Computed values

We ran r2SCAN on HSE06 geometries on Al on B's site next to Si on B's site in h-BN in P63/mmc (at the measured lattice, charge 0, spin 1/2, about C1 symmetry, nucleus: B with 3 N at 1.43 to 1.46 Å, 2.62 Å from the atom with the most spin) (remark: in a test radical the isotropic part was over 25% off the all-electron value) and found that its isotropic component of the boron-11 hyperfine interaction is -1.54 MHz and its axial part b of the boron-11 hyperfine tensor (where A∥ = a + 2b) is 0.61 MHz.